Computed values

At the hybrid DFT (HSE06) level, nitrogen on the oxygen site with added fluorine near the interface of a-HfO2 on a-In2O3 (0.6 Å deep in a-In2O3, measured from interface 1) (remark: one site in one model; includes a wider rearrangement of the stack; an unsure charge correction; the defect moves or rebonds away from this site; its depth differs with its charge; not checked against measurements) shows an energy to release F to an interstitial site 5.8 Å into amorphous In2O3, Fermi level at the VBM of amorphous In2O3 of 0.89 eV, a binding energy (positive if bound) relative to interstitial F 5.8 Å into the amorphous In2O3, Fermi level at mid-gap of amorphous In2O3 of 0.89 eV and a F binding energy relative to interstitial F 5.8 Å into a-In2O3, positive if bound, E_F at the CBM of a-In2O3 of 0.89 eV.